Simulation summary

Calculations on LuOCl in P4/nmm with optB86b-vdW yield a volume of 15.9 Å³/atom.